Calculated properties

formula  case  functional  remark  log₁₀ of the first-order rate constant for reaction from the adsorbed state, in s⁻¹, at 800 °C  log₁₀ of the first-order rate constant for reaction from the adsorbed state, in s⁻¹, at 1000 °C
H-covered Si(001)-2×1, strained by −1.5% in its plane  reaction Si2H6(g) + H* → SiH3* + SiH4(g) (exchange with a surface group; the molecule's Si atom gives one of its own H atoms to the leaving group, and takes the surface's) at a surface Si atom, 2.29 nm² cell  transition-state theory on HSE06-D3(BJ)//r2SCAN+rVV10  not checked against measurements  4.1  5.5